RuCoP2 [P2_1/m, no. 11] was studied in MACE-MPA-0 (machine-learned potential) (remark: without LO-TO splitting), where its highest phonon wavenumber at q = 0 (without LO–TO splitting) equals 409 cm^-1.
Al5CoRh4 (101) [P4/mmm, no. 123] (11.6 Å slab) was studied in r²SCAN+rVV10, where its maximum local spin moment equals 0.938 μ_B.
Within r²SCAN+D3(BJ)-ATM, Cu2CdSiS3Se [Cm] is found to have an effective mass of electrons of 0.19 m0.
Zn2Cd3MgS6 [P31m, no. 157] was studied in PBEsol, where its lowest optical-branch frequency at the BZ center (negative for an imaginary mode) equals 54.45 cm^-1.
Substitutional C on the O site (C_O) (next to 1 Sn) in Ruddlesden-Popper SnBa2O4 [I4/mmm, no. 139] (1/20 substitution) was studied in r2SCAN, where its total spin moment ms of the cell equals 2 μ_B and its maximum local spin moment equals 1.216 μ_B.
IrNi3Se8 [P-3m1] was studied in r²SCAN+rVV10, where its mean atomic volume equals 18.6 A^3/atom.
The (100) surface of gamma-TeO2 [P212121] (10.7 Å film) was studied in r2SCAN, where its surface energy equals 0.61 J/m².
Ni2CoSe4 [C2/m, no. 12] was studied in r2SCAN, where its mean atomic volume equals 16.3 A^3/atom.
Within PET-OMAD-S (machine-learned potential), a neutral Ti vacancy defect (Va_Ti) in VTi2Hf2N5 [R-3m, no. 166] (relative to the pure elements, supercell of 40 atoms) is found to have a formation energy E_f of 3.21 eV.
Within LDA, a neutral C interstitial (C_i) in CuAg3Ba4 [Pmm2, no. 25] (relative to the pure elements, supercell of 32 atoms) (remark: doubtful: it includes the strain energy of another functional's geometry) is found to have a formation energy E_f of 1.69 eV.
Rh2BaGe2 [I4/mmm, no. 139] was studied in r2SCAN, where its density of states within about 0.2 eV of the Fermi energy equals 0.245 states/eV per atom.
A sheet of YClBr2 [C2/m] (2 layers) was studied in HISS, where its ionization energy equals 8.85 eV.